trigonal CSnO4 (space group P-3m1), at 2 GPa
functional: DFT (PBE)
lattice parameter a: 5.037 Å
length of lattice vector c: 9.682 Å
calculated density: 3.040 g/cc
mean NN distance: 1.596 Å
average C-site bond length (4 nearest neighbors): 1.469 Å

trigonal ordered Sn0.25Si0.25Ge0.5 (space group P3m1), +2% biaxial strain in the (0001) plane
functional: DFT-LDA
lattice parameter a: 4.146 Å
length of lattice vector c: 6.703 Å
calculated density: 4.861 g/cc
mean NN distance: 2.494 Å
minimum first-shell distance around Si: 2.496 Å
maximum first-shell bond length around silicon: 2.588 Å

C15 Mn2Zr, spins ferromagnetic
functional: DFT (PBE)
lattice parameter a: 7.019 Å
calculated density: 7.726 g/cc
mean NN distance: 2.624 Å

orthorhombic yttrium chromium iron germanide (YCr2Fe4Ge6) (space group Cmcm)
functional: DFT (PBE)
lattice parameter a: 8.197 Å
length of lattice vector b: 17.74 Å
length of lattice vector c: 5.118 Å

tetragonal CsP4F13 (space group I-4), -1.5% uniaxial strain along [001]
functional: DFT (PBE)
lattice parameter a: 9.993 Å
length of lattice vector c: 6.785 Å
calculated density: 2.469 g/cc
mean NN distance: 1.756 Å
minimum first-shell distance around P: 1.610 Å
maximum first-shell bond length around phosphorus: 1.647 Å

GeSnO4 (space group P21/c), +0.8% biaxial strain in the (001) plane
functional: DFT (PBE)
lattice parameter a: 5.583 Å
length of lattice vector b: 4.729 Å
length of lattice vector c: 5.538 Å
calculated density: 6.296 g/cc
mean NN distance: 1.935 Å
minimum first-shell distance around Sn: 2.055 Å

monoclinic ordered Cd0.25Zn0.75Se0.75Te0.25 (space group Cm), -1.2% uniaxial strain along [010]
functional: DFT (PBEsol)
lattice parameter a: 15.45 Å
length of lattice vector b: 4.068 Å
length of lattice vector c: 7.194 Å
calculated density: 5.582 g/cc
mean NN distance: 2.500 Å
minimum first-shell distance around Se: 2.458 Å

hexagonal titanium aluminum nitride (Ti4AlN3) (space group P6_3/mmc), +1.6% biaxial strain in the (0001) plane
functional: DFT (PBEsol)
lattice parameter a: 3.013 Å
length of lattice vector c: 23.05 Å
calculated density: 4.774 g/cc
mean NN distance: 2.179 Å
minimum first-shell distance around Ti: 2.064 Å
maximum first-shell bond length around titanium: 2.133 Å
measured: unstrained Ti4AlN3 (P63/mmc): a = 2.99, c = 23.37 Å, density = 4.6 g/cm³ (polycrystal, less than 1 vol% TiN)